Simulation summary

Al2PAs in R3m, (11-20)-plane biaxial strain: -1.2% / PBE+D3(BJ) / V/N: 21 Å^3/atom
Sn3SSe2 in P-3m1, at 3 gigapascals / GGA-PBEsol / lowest optical-branch frequency at the BZ center (negative for an imaginary mode): 68.94 cm⁻¹
germanium monosulfide in F-43m / PET-MAD-S 1.6 (machine-learned potential) / formation energy per atom: 0.1 eV per atom; vs expt.: GeS (orthorhombic, Pnma): formation enthalpy = -69 kJ/mol
WMoSe4 in P-6m2, -2.4% biaxial strain in the (0001) plane / rev-vdW-DF2 / strain-induced change in total energy: 17.32 meV/atom / average of the two in-plane principal stresses (tension taken as positive): -5.745 GPa
Ta6Cr7 in R-3m / MACE-MPA-0 (machine-learned potential) / polycrystalline shear modulus in the Voigt-Reuss-Hill approximation: 64.09 GPa / isotropic Young's modulus in the Voigt–Reuss–Hill (VRH) scheme: 174.6 GPa / elastic stiffness coefficient c11: 315.0 GPa / elastic stiffness coefficient c12: 174.6 GPa / elastic stiffness coefficient c13: 160.9 GPa / elastic stiffness coefficient c33: 279.7 GPa
RuV2NbO8 in Cm, +2.25% [001] uniaxial strain, lateral dimensions fixed / GGA-PBE / magnetization M: 0.1 μB per atom
MnCuF4 in Cmmm / RPBE / density of electronic states g(E) within roughly 0.2 eV on either side of the Fermi level: 0.448 states/eV per atom / degree of spin polarisation around EF: 100 % / largest local magnetic moment (spin contribution): 3.708 Bohr magnetons
tin dioxide in P3221 / GGA-PBEsol / lowest optical-branch frequency at the BZ center (negative for an imaginary mode): 96.29 cm⁻¹ / mean electronic dielectric constant ε∞: 3.970 / direction-averaged n(0): 1.993; vs expt.: SnO2 (P42/mnm): electronic permittivity = 4.1 (approximate value), refractive index = 2 (at 589 nm)
SrLa2HfO6 in P21/c / r²SCAN / calculated bandgap energy: 5.3 eV
AlB2-type vanadium diboride, (0001)-plane biaxial strain: -3% / r²SCAN (remark: without LO-TO splitting) / maximum zone-center phonon frequency (no LO-TO splitting): 1050 cm⁻¹
GaBNP in P-6m2, +2.4% biaxial strain in (0001), no Poisson relaxation / RPBE+D3 / strain-induced change in total energy: 28.80 meV/atom / average of the two in-plane principal stresses (tension taken as positive): 11.89 GPa
Au2SnSe3 in Imm2 / GGA-PBEsol / formation energy per atom: -0.1 eV per atom